Within r2SCAN+SOC, Ca3Be2TiSi2As6O20 (P-3c1) is found to have a spin-splitting energy ΔE (VB) of 0.00 meV, a VB spin-splitting coefficient α of 0.00 eV Å, a conduction-band spin splitting Δc of 0.00 meV and a k-linear conduction-band spin-splitting coefficient of 0.00 eV Å.
Ba6As3N (R-3) was studied in r2SCAN+SOC, where its spin-splitting energy ΔE (VB) equals 0.00 meV, its VB spin-splitting coefficient α equals 0.00 eV Å, its conduction-band spin splitting Δc equals 0.00 meV and its k-linear conduction-band spin-splitting coefficient equals 0.00 eV Å.
C18H12Br2N2Pd (P-1) was studied in r2SCAN+SOC, where its spin-splitting energy ΔE (VB) equals 0.00 meV, its VB spin-splitting coefficient α equals 0.00 eV Å, its conduction-band spin splitting Δc equals 0.00 meV and its k-linear conduction-band spin-splitting coefficient equals 0.00 eV Å.
Within r2SCAN+SOC, Ba3ZnON2 (P4/mmm) is found to have a spin-splitting energy ΔE (VB) of 0.00 meV, a VB spin-splitting coefficient α of 0.00 eV Å, a conduction-band spin splitting Δc of 0.00 meV and a k-linear conduction-band spin-splitting coefficient of 0.00 eV Å.
Within r2SCAN+SOC, Ge2IBr3 (C2/m) is found to have a spin-splitting energy ΔE (VB) of 0.00 meV, a VB spin-splitting coefficient α of 0.00 eV Å, a conduction-band spin splitting Δc of 0.00 meV and a k-linear conduction-band spin-splitting coefficient of 0.00 eV Å.
Pb(NH3)2Cl2 (C2/m) was studied in r2SCAN+SOC, where its spin-splitting energy ΔE (VB) equals 0.00 meV, its VB spin-splitting coefficient α equals 0.00 eV Å, its conduction-band spin splitting Δc equals 0.00 meV and its k-linear conduction-band spin-splitting coefficient equals 0.00 eV Å.
Within r2SCAN+SOC, beta-K2CrO4 is found to have a spin-splitting energy ΔE (VB) of 0.00 meV, a VB spin-splitting coefficient α of 0.00 eV Å, a conduction-band spin splitting Δc of 0.00 meV and a k-linear conduction-band spin-splitting coefficient of 0.00 eV Å.
Within r2SCAN+SOC, ReTcS4 (P-1) is found to have a spin-splitting energy ΔE (VB) of 0.00 meV, a VB spin-splitting coefficient α of 0.00 eV Å, a conduction-band spin splitting Δc of 0.00 meV and a k-linear conduction-band spin-splitting coefficient of 0.00 eV Å.